First-principles data

ScAl4InN6 (Cm) by PBE → m_h* (harmonic average over directions) 0.895 m₀, enthalpy of mixing ΔH_mix from the C2/m end members Sc₅InN₆ and Al₅InN₆ 58.83 meV per atom